crystal; space group; case; theory; remark; cell volume per atom [Å³ per atom]
GaTaAs2Br2; Pm; -; PBE+D3(BJ); -; 22.9
MgZnO2; P3m1; +3% biaxial strain in the (0001) plane; rigid-ion Morse (force field); doubtful: it relaxed to a cell whose proportions differ from the given one's by over 8%; 10.6
AlBNSb; P-6m2; -; PET-OMAD-S+D3(BJ) (machine-learned potential); -; 15.1
ordered Sc0.25Ga0.75N; P-6m2; -; GGA-PBE; -; 11.9
CaGa2As2; R-3m; [11-20] axis strained uniaxially by +1%; GGA-PBE; -; 23.9
ordered CdTe0.25Se0.25S0.5; Cm; -; revPBE; -; 29.7
LaScAl2O6; R32; -; WC; -; 10.3
ZrSi3O8; P2/m; -; rigid-ion Morse (force field); -; 9.4
ScCuOS; Pmm2; -; optB88-vdW; -; 14.9
Sn3S2Se; Immm; -; MACE-MPA-0 (machine-learned potential); -; 26.0
PrCuMnBi2; P4/nmm; -; GGA-PBE; -; 24.7
HfWFe2; P4/mmm; -; SevenNet-l3i5 (machine-learned potential); -; 14.6